At the MEAM (force field) level, L12 Pt3Ti (Pm-3m) (-0.5% [001] uniaxial strain) shows an energy relative to the unstrained structure of 0.192 meV atom⁻¹ and a stress along the uniaxial loading direction (positive for tension) of -0.796 GPa.